DFT results

formula, symmetry, system, theory, computed minimum direct energy gap [eV]
Ba3SSe2, P-3m1, +1% biaxial strain in the (11-20) plane, PBEsol0, 3.660